Simulation summary

| formula | symmetry | case | functional | cell volume per atom [Å³ per atom] |
|---|---|---|---|---|
| tetragonal ordered InP0.8Sb0.2 | I-4m2, tetragonal | (001) plane strained biaxially by -2% | PET-OMAD-S (machine-learned potential) | 27 |
| rhombohedral Zr2InN (zirconium indium nitride) | R3m, rhombohedral | - | DFT-HSE06 | 17 |